Computed values

Ba₄PtPdBr₂ (No. 10), neutral vacant Pd site, supercell of 32 atoms / HSE06 / density of states within about 0.4 eV of the Fermi level 0.499 states/eV per atom
Sc₈FeCu₂ (No. 12), neutral Sc self-interstitial, supercell of 33 atoms / r²SCAN+rVV10 / density of states within about 0.4 eV of the Fermi level 0.739 states/eV per atom
Sn₂GeTe₄ (No. 2) / r2SCAN / density of states within about 0.4 eV of the Fermi level 0.368 states/eV per atom
Ti2Ru3Ir3Al4 (Imm2) / SCAN / density of states within about 0.4 eV of the Fermi level 0.251 states/eV per atom
Ni2GaGeO6 (R3), In substituting for Ga, 1 in 4 / LDA / density of states within about 0.4 eV of the Fermi level 0.284 states/eV per atom / spin polarisation near the Fermi level 56.16 % / net spin moment of the cell 11.93 μB / largest spin moment on one atom 1.258 μB
Nb14MoIn (P4/mmm) / r²SCAN+rVV10 / density of states within about 0.4 eV of the Fermi level 1.027 states/eV per atom
WMo₃CrC₅ (No. 38) / HSE06 / density of states within about 0.4 eV of the Fermi level 0.162 states/eV per atom
W₂Si (No. 140), neutral C interstitial, supercell of 24 atoms / MS-PBEl / density of states within about 0.4 eV of the Fermi level 0.523 states/eV per atom